{"formula": "amorphous oxide with a metal composition of In:Ga:Zn = 2:2:1", "case": "O atom (bonded to 1 In, 1 Ga and 1 Zn; 3.15 Å from the defect) at interstitial H (charge -1; as a hydroxyl; nearest metals Ga at 2.3 Å, In at 2.5 Å, In at 2.7 Å, In at 2.9 Å and Zn at 3.2 Å)", "xc": "LAK on r2SCAN geometries", "remark": "such values missed their lab check; a learned potential made the glass; metals trap two of the electrons, and in HSE06 such forms are almost never as stable as charge +1", "¹⁷O quadrupolar coupling constant C_Q [MHz]": -5.61}
{"formula": "SiF2* on TiSi2(131) (C54 phase, Si/Ti termination, cell with a < b < c)", "xc": "optB88-vdW//rev-vdW-DF2", "remark": "the same calculation in rev-vdW-DF2 missed its lab check", "E_ads (negative if bound) [eV]": -2.43, "ΔEf (vs. HF(g), SiH4(g), H2(g)) [eV]": -3.63}
{"formula": "Sn-doped anatase TiO2 (6 Sn replacing Ti per 8 f.u.)", "case": "one quasi-random cell, stress-free, space group C2/m, the ideal anatase cell's axes a ≤ b, single domain at 0 K and fixed strain", "xc": "DFT (LDA)", "remark": "the same calculation in r2SCAN+rVV10 missed its lab check", "smallest principal component of the static permittivity tensor": 10.5, "middle principal value of the diagonalised static permittivity tensor": 13.7, "largest principal static dielectric constant": 14.7}
{"formula": "Ta", "sg": "Im-3m, cubic", "case": "unsupported (100) film with a thickness of 0.66 nm, made, 4 atomic layers, 300 K, current along [011]", "xc": "PBEsol on rescaled r2SCAN geometries", "remark": "not checked against measurements", "ballistic Landauer conductance per width [G₀/nm]": 7.47, "conductance per unit cross-section in the ballistic limit [×10¹⁵ S/m²]": 0.882, "specific ballistic conductance (G/A) divided by its bulk value": 0.492, "conductivity normalised by its bulk value at the same constant τ": 0.271}
{"formula": "reaction AlH(EtCp)* → Al(EtCp)* + H* on Al/Ir-terminated IrAl(110)", "xc": "harmonic transition-state theory on r2SCAN+rVV10//rev-vdW-DF2", "remark": "the same calculation in rev-vdW-DF2 missed its lab check on barriers; DFT didn't follow the whole path", "log10 of the rate constant of the forward reaction in s⁻¹ at 200 °C": 5.8, "log10 of the rate constant of the forward reaction in s⁻¹ at 300 °C": 7.0, "log10 of the rate constant of the forward reaction in s⁻¹ at 400 °C": 7.9, "log10 kb (s⁻¹ per site, unit coverages) at 300 °C": 0.8}
{"formula": "O-deficient, Mg-doped monoclinic Hf0.5Zr0.5O2 (P21/c), 3.12% of cation sites holding Mg and 1.56% of O sites empty for charge neutrality", "case": "stress-free, one quasi-random Zr16Hf15MgO63 cell", "xc": "DFT (LDA)", "remark": "not checked against measurements", "energy referenced to the polar Pca21 structure [meV per formula unit]": -42.3}
{"formula": "InGaZnO4", "sg": "P2/m, monoclinic", "case": "Se_O, Ga and Zn ordered in rows, charge +1, spin 1/2, on the O site with 2 Ga and 2 Zn at a mean 2.03 Å, about Cs symmetry, nucleus: O with 2 Ga at 1.88 Å and 1 Zn at 2.03 Å, 2.92 Å from the atom with the most spin", "xc": "DFT-HSE06", "remark": "this charge is never the stable one", "smallest-magnitude principal value of the ¹⁷O hyperfine tensor [MHz]": -14.6, "intermediate-magnitude principal value of the ¹⁷O hyperfine tensor [MHz]": -14.7, "principal component of A(¹⁷O) with the largest absolute value [MHz]": -36.5, "core-polarisation term of the isotropic ¹⁷O HFCC [MHz]": 5.76}
{"formula": "entrance-channel complex of the protolysis PtCl2(CO)2(g) + HN(CH3)2(g) → Pt(N(CH3)2)Cl(CO)2(g) + HCl(g)", "case": "singlet", "xc": "ωB97X-D3(BJ)", "entropy with respect to the infinitely separated reactants (298 K, 1 bar) [J/(mol K)]": -153.8, "sum of Hirshfeld charges on the atoms of the first reactant [e]": -0.04}
{"formula": "second transition state in the aqueous cleavage of the Si-O bond of C6H18O3Si3 (SMILES C[Si]1(C)O[Si](C)(C)[O:2][Si:1](C)(C)O1, between its mapped atoms) by acid hydrolysis with H3O⁺", "case": "3 further explicit waters, etchant at 1 mol/L, associative path; at this point: Si-O breaks and H transfer", "xc": "ωB97M-V/SMD//B3LYP-D4", "bond order (Wiberg) of the Si–O linkage to the departing fragment": 0.21, "charge of the central Si in Knizia's intrinsic atomic orbital scheme [e]": 1.65, "IAO partial charge of the leaving oxygen atom [e]": -0.86}
{"formula": "Ir(CH2CHCH)(CO)3 on the Si-terminated IrSi(011) surface (axes b < a < c)", "xc": "rev-vdW-DF2", "remark": "this method missed its lab check; some starts fell apart, so it may be short-lived", "E_f (vs. Ir(s), CH4(g), H2O(g), H2(g)) [eV]": 7.44}
{"formula": "SiH/Ni(111)", "case": "0.85 nm² cell", "xc": "rev-vdW-DF2", "remark": "not checked against measurements; at best metastable in rev-vdW-DF2; lies above a mixture of thinner and denser layers in rev-vdW-DF2", "average formation energy per adsorbate at a coverage of 16.5 nm⁻², relative to gas-phase SiH4 and H2 [eV]": -0.45}
{"formula": "heavily arsenic-doped 3C-SiC (F-43m, doping concentration 3.0×10²¹ cm⁻³, 6.25% C-site substitution)", "case": "periodic array of neutral dopants, at the undoped r2SCAN lattice", "xc": "DFT-r2SCAN", "remark": "not checked against measurements", "mean linear eigenstrain of the cell [%]": 1.515, "solute lattice expansion coefficient (linear strain per solute number density) [Å³]": 5.01, "calculated strain-only band gap change ΔEg on doping [eV]": 0.030}
{"formula": "rutile TiO2 with 2 Al for Ti and 1 O vacancy in 16 formula units", "case": "lowest arrangement found, (110) film strained 50% of the way to the lattice of RuO2, space group Cm, the ideal rutile cell's axes a ≤ b, single domain at 0 K and fixed strain", "xc": "DFT-PBEsol", "remark": "the same calculation in r2SCAN+rVV10 missed its lab check; the rutile cell can't hold a distortion that may lower it; for one orientation of the dopants; the cell is polar, so this may be a frozen ferroelectric's response; undoped rutile TiO2 comes out much too soft", "large-signal out-of-plane permittivity over ±1 MV/cm": 87.1, "out-of-plane induced polarization at 1 MV/cm (stiffer sense) [μC/cm2]": 7.37, "dielectric energy storage density under 1 MV/cm perpendicular to the film for the stiffer field sign [J/cm³]": 3.63}
{"formula": "aqueous half-reaction [RuO3(OH)(H2O)] + H⁺ + e⁻ ⇌ [RuO(OH)4]", "xc": "PBE0-D3(BJ)/SMD//B3LYP-D4 with 12 explicit outer waters", "remark": "the method's mean absolute error on like measurements is 0.19 V; spin-contaminated; a structure keeps a stray imaginary mode", "standard reduction potential vs. SHE [V]": 1.57}
{"formula": "Zr_Mo in free-standing monolayer 2H-MoS2", "xc": "rev-vdW-DF2", "remark": "not checked against measurements", "formation enthalpy of the neutral defect with respect to hcp Zr and bcc Mo [eV]": -0.19}
{"formula": "ZrO2/SiO2 on Si(001)", "case": "mean line of the regular Si atoms inside the amorphous SiO2 on the channel's upper face in a stack", "xc": "r2SCAN ΔSCF on HSE06 geometries", "remark": "one small model of the interface; includes this model's interface dipole", "Si 2p binding energy relative to the Si valence band maximum, calibrated to one measured line [eV]": 103.08}
{"formula": "K + Ca system (two neutral atoms in free space)", "case": "lowest electronic state found", "xc": "scalar-relativistic r2SCAN", "gap from the lowest to the next electron configuration found with the atoms 2.6 Å apart [eV]": 0.45, "gap from the lowest to the next electron configuration found with the atoms 2.8 Å apart [eV]": 0.32, "gap from the lowest to the next electron configuration found with the atoms 3 Å apart [eV]": 0.13, "gap from the lowest to the next electron configuration found with the atoms 3.25 Å apart [eV]": 0.10, "gap from the lowest to the next electron configuration found with the atoms 3.5 Å apart [eV]": 0.28, "gap from the lowest to the next electron configuration found with the atoms 3.75 Å apart [eV]": 0.43}
{"formula": "a-Ta2O5", "case": "one N2 molecule, at one cell's lowest site, centred 2.46 Å from the nearest atom of the undisturbed glass, closest contact N to O 2.53 Å", "xc": "r2SCAN+rVV10", "remark": "not checked against measurements; a learned potential made the glass", "solution energy E_sol (gas-phase reference, negative = bound) [eV]": 0.23, "zero-point energy correction to the solution energy [eV]": 0.05}
{"formula": "Co", "sg": "Fm-3m, cubic", "case": "interstitial B (B_i) diffusion, ferromagnetic", "xc": "RPBE + harmonic transition-state theory", "remark": "this method missed its lab check on diffusivities", "log10 diffusivity (m²/s, T = 100 °C)": -24.2, "log10 diffusivity (m²/s, T = 400 °C)": -16.0, "log10 diffusivity (m²/s, T = 800 °C)": -12.1, "activation energy for diffusion from the Arrhenius slope at 400 °C [eV]": 1.38, "log10 of the diffusion pre-exponential factor D0 (m²/s) at 400 °C": -5.7}
{"formula": "pre-reactive complex for the oxidative addition reaction Pt(CH3)2 + SiH2Cl2 → Pt(SiH2Cl)(CH3)2Cl in the gas phase", "case": "singlet", "xc": "ωB97X-D3(BJ)", "scissile Si–Cl bond distance [Å]": 2.06, "Mayer bond order (MBO) of the Si–Cl bond cleaved during the reaction": 1.15, "distance between the Pt and Si atoms that become bonded in the reaction [Å]": 2.29, "Mayer bond order for the platinum–silicon bond established in the course of the reaction": 0.87, "distance between the Pt and Cl atoms that become bonded in the reaction [Å]": 3.35, "Mayer bond order for the platinum–chlorine bond established in the course of the reaction": 0.04}
{"formula": "hydrogen-passivated Si(100)-2×1 surface with a single H on every dimer atom", "case": "Si atom (in C3H7Cl2Si; bonded to C and 2 Cl, and to Si of the surface) of the adsorbed product of the step Si-H* + Si(nPr)Cl3 → Si-Si(nPr)Cl2* + HCl, coverage 0.85 per nm²", "xc": "r2SCAN+rVV10", "remark": "the product may have lower forms", "bonded Si–C distance [Å]": 1.86, "length of the shortest silicon–chlorine bond [Å]": 2.07, "largest bond length d(Si–Cl) [Å]": 2.08, "bond distance r(Si–Si) to the surface [Å]": 2.34, "height relative to the topmost heavy atom of the surface before adsorption [Å]": 2.3}
{"formula": "isolated slab of 4 cation layers cleaved from bulk rutile TiO2 (P42/mnm) along the (110) plane", "case": "2×1 cell, with 4 HF taken up on each face per 38 Å² cell", "xc": "one-shot HSE06 on r2SCAN+rVV10 orbitals and geometries", "remark": "not checked against measurements; some molecules are loosely bound and turn easily; sensitive to the arrangement of H", "IE shift vs. bare film (from bulk Ev, avg. of both faces) [eV]": 0.77}
{"formula": "NbP", "sg": "I4_1md, tetragonal", "case": "free-standing [100] NW (diameter 0.49 nm), 4 atoms per repeat, as Nb2P2, 300 K, current along the wire", "xc": "RPBE on rescaled r2SCAN geometries", "remark": "not checked against measurements", "Sharvin conductance at a Fermi-level offset of -0.2 eV [G₀]": 1.55, "Sharvin conductance at a Fermi-level offset of -0.1 eV [G₀]": 0.478, "Sharvin conductance at a Fermi-level offset of +0.1 eV [G₀]": 0.619, "Sharvin conductance at a Fermi-level offset of +0.2 eV [G₀]": 0.997}
{"formula": "methylated amorphous SiO2 with 2.8 × 10¹⁴ Si-CH3/cm² and 1.4 × 10¹⁴ OH/cm² (SiOCH model)", "case": "methanesulfonic acid adsorbed, 1.45 nm² cell", "xc": "optB88-vdW//r2SCAN+rVV10", "remark": "not checked against measurements; one patch of a glass that a learned potential made; the slab may have a lower form", "adsorption energy for molecular (undissociated) adsorption, negative if favourable [eV]": -1.10}